DFT (LDA) run on monoclinic TaMo2ReS8 [P2/m, No. 10], 3 GPa finished: volume = 16.0 Å³/atom
r2SCAN+rVV10 run on trigonal CdSn2SSe2 [P3m1, No. 156] finished: volume = 24.6 Å³/atom